Within rev-vdW-DF2, CoCp2 adsorbed on Co/Si-terminated CoSi(100) precovered with 1.9 (Cp) per nm² (surface cell area 1.56 nm²) is found to have a shortest bond from adsorbate C to surface Co of 2.18 Å, a longest Co-C bond length within the adsorbate of 2.18 Å and a longest C-C bond length within the adsorbate of 1.46 Å.